Crystal, System, Functional, Shortest bond length between an H atom of the adsorbate and an In atom of the surface [angstrom], Largest change in boron-hydrogen bond length on adsorption [angstrom]
B2H6 adsorbed on bare InP(110), "coverage 0.68 per nm², intact", r2SCAN+rVV10, 2.31, 0.032